Simulation summary

PBEsol run on hexagonal LiNa5Se6 (P-62m, no. 189), -1.6% uniaxial strain along [001] finished: average DOS within approximately ±0.4 eV of the Fermi level = 0.290 states/eV per atom, E(ε) − E(0) = 0.777 meV/atom, uniaxial stress σ (positive in tension) = -0.581 GPa